| Formula | Space group | System | Functional | Electrical resistivity at 300 K [μΩ-cm] |
|---|---|---|---|---|
| W2NbTiN4 | Amm2 | - | DFT-r2SCAN | 27.5 |
| GaCu2TiLa | I-4m2 | on the lattice of LaTiIr2Ga | DFT-r2SCAN | 102.5 |
| GaRuZn | Pmmm | on the lattice of MgRuGa | DFT-r2SCAN | 12.7 |
| Ga2ZnSc3 | P4/mmm | - | DFT-r2SCAN | 24.1 |
| AuZrGe2 | P4/nmm | - | DFT-PBEsol | 33.6 |
| AlPd6Y | P4/mmm | - | DFT-PBEsol | 22.9 |
| InPdCu | C2/m | on the lattice of PtPdIn | DFT-PBEsol | 11.6 |
| Al3AgBa | I4mm | - | DFT-r2SCAN | 24.1 |
| RhMo | Cmmm | - | DFT-r2SCAN | 6.7 |
| Hf4C3N | Pm-3m | - | DFT-r2SCAN | 14.1 |
| Mo2Nb2CN3 | P3m1 | - | DFT-r2SCAN | 21.4 |
| InCu3Y2 | Cm | - | DFT-r2SCAN | 58.4 |